Simulation summary

| compound | case | theory | result |
|---|---|---|---|
| Ir(OH)2F4···H2O precursor complex on the gas-phase protolysis pathway to Ir(OH)3F3 + HF | on the quartet potential energy surface | ωB97X-D3(BJ) | length of the Ir–F bond that is cleaved in the reaction 1.89 Å; MBO(Ir–F) for the bond broken during the reaction 0.77; length of the H–O bond that is cleaved in the reaction 0.97 Å; MBO(H–O) for the bond broken during the reaction 0.97; Ir-O bond distance (bond that forms during the reaction) 3.47 Å; iridium-oxygen bond order from Mayer analysis for the bond that the reaction forms 0.04 |
| IrF6 + Ga(CH3)3 → Ir(CH3)F5 + Ga(CH3)2F ligand-exchange transition state in the gas phase | quartet path, step 2 of 2 | ωB97X-D3(BJ) | length of the Ir–F bond that is cleaved in the reaction 2.36 Å; MBO(Ir–F) for the bond broken during the reaction 0.22; length of the Ga–C bond that is cleaved in the reaction 4.25 Å; MBO(Ga–C) for the bond broken during the reaction 0.00; Ir-C bond distance (bond that forms during the reaction) 2.69 Å; iridium-carbon bond order from Mayer analysis for the bond that the reaction forms 0.43 |